DFT results

bare α-quartz SiO2(0001), closed by siloxane bridges, band of the Si-O stretch of O bonded to Hf and Si (mixed with the motion of the slab's own bonds; one mode per cell) at the reacting site after the step HfCl4 → HfCl3* + Cl*, simulation cell of 1.4 nm²
functional: PBEsol
remark: not checked against measurements; the product may have lower forms
IR intensity per cell from the dynamic dipole normal to the surface: 200 km/mol

clean Si(111)-2×2 with adatoms, band of the Si-Si stretch of SiH2 bonded to two Si (mixed with the Si-Si stretch of SiH3 bonded to Si; motion of the slab's own bonds; one mode per cell) at the reacting site after the step Si2H6(g) → Si2H5* + H* (at an adatom and the nearest rest atom (bare Si and bare Si)), simulation cell of 1.5 nm²
functional: rev-vdW-DF2
remark: not checked against measurements; the product may have lower forms
IR intensity per cell from the dynamic dipole normal to the surface: 0.0 km/mol